According to r²SCAN+rVV10, Ba3BAsS7 (Pnma) has a conduction-band density-of-states effective mass of 1.5 m_0, an effective density of states in the conduction band at room temperature of 4.4e+19 per cm³, an energy separation between the two lowest conduction bands of 0.00 eV, a hole mass of 1.4 m_0, a hole density-of-states effective mass of 4.1 m_0 and an effective density of states for holes at room temperature of 2e+20 per cm³.